Compound & Symmetry & System & Functional & Remark & E_f [eV atom⁻¹] & expt. \\
\hline
rock-salt HgS & Fm-3m & - & r2SCAN & doubtful: it includes the strain energy of another functional's geometry & -0.12 & HgS (cinnabar, P3121): formation enthalpy = -13.9 kcal/mol, or -0.301 eV/atom (298 K) \\
Mn3As & Pm-3n & - & MS-PBEl & doubtful & 0.03 & - \\
trigonal CsHgSbCl6 & P312 & - & HSE06 & - & -1.10 & - \\
triclinic MgHgZn2Te2Se2 & P1 & - & PBEsol & - & -0.55 & - \\
cubic NiRhAl2 & Fm-3m & - & r2SCAN & - & -0.87 & - \\
cubic ScNi4Li & F-43m & - & HSE06 & doubtful: it includes the strain energy of another functional's geometry & -0.25 & - \\
monoclinic NiVO4 & C2/m & - & r²SCAN+rVV10 & doubtful: it includes the strain energy of another functional's geometry & -1.89 & - \\
PuAl3 & Pm-3m & - & r2SCAN & - & -0.40 & PuAl3 (phase not stated): formation enthalpy = -180.8 kJ/mol \\
hexagonal WC & P6_3/mmc & - & LDA & - & -0.08 & WC (α, P-6m2): formation enthalpy = -9.67 kcal/mol (298.15 K) \\
orthorhombic Mn5Ru & Amm2 & - & LDA & - & -0.02 & - \\
monoclinic InSiTe3 & C2/m & - & r²SCAN+D3(BJ) & - & -0.29 & - \\
orthorhombic BaScLiSSe2 & Cmcm & - & r2SCAN & - & -2.09 & - \\
orthorhombic Mg2AgAlS4 & Aem2 & - & PET-MAD-S 1.6 (machine-learned potential) & - & -1.28 & - \\
rhombohedral Al13P2 & R-3m & - & r²SCAN-L & doubtful: it includes the strain energy of another functional's geometry & 0.07 & - \\
HfTa3Si2Ge2 & Pm & - & LAK & doubtful: it includes the strain energy of another functional's geometry & -0.30 & - \\
Ag2HgSiSeTe3 & Cm & Cm order with 50% unlike pairs & r2SCAN & - & -0.09 & - \\
tetragonal AgBGeO4 & I-4 & - & PBEsol+D3(BJ) & - & -1.57 & - \\
Sn3CuAu2 & R-3c & - & PBEsol & - & -0.16 & - \\
tetragonal BaAuCdGe2 & I-4m2 & - & r2SCAN & - & -0.49 & - \\
CaFeOTe & Cmcm & - & r2SCAN & - & -1.66 & - \\
Mg4CdHgS6 & P1 & - & r2SCAN & - & -1.27 & - \\
monoclinic HfZr2N3 & P2_1/m & - & HSE06 & - & -1.83 & - \\
FeCo9Pt2 & P3m1 & - & r2SCAN & - & 0.02 & - \\
tetragonal Ag9Li & P4/m & - & r2SCAN & - & -0.05 & - \\